Calculated properties

BiLa2O12V3 in P-1, No. 2 | r²SCAN | bulk modulus K 133 GPa
LaGeSbO6 in P312 | r²SCAN | bulk modulus K 154 GPa
Ti3Co2Cu2Sb4 in R-3m | r²SCAN | bulk modulus K 117 GPa
CrF6Rh in R32, No. 155 | r2SCAN+U | bulk modulus K 57 GPa
Ca2Ga2O5 in Ima2, No. 46 | r²SCAN | bulk modulus K 145 GPa
Cs2PdSn2Te9Tl2 in P4/mbm, No. 127 | r2SCAN+rVV10 | bulk modulus K 23 GPa
B8Ba4Cl2INaO18Sc2 in P42nm, No. 102 | r²SCAN | bulk modulus K 53 GPa
N3Y4 in R-3m, No. 166 | r²SCAN | bulk modulus K 114 GPa
BaCd4Mg2 in I4/mmm, No. 139 | r²SCAN | bulk modulus K 42 GPa
FeNi2S3 in Pnma, No. 62 | r²SCAN | bulk modulus K 103 GPa
Ge2N10Sc2Ti5 in P2/m, No. 10 | r2SCAN+rVV10 | bulk modulus K 165 GPa
AlCu6Zn in Fm-3m, No. 225 | r²SCAN | bulk modulus K 149 GPa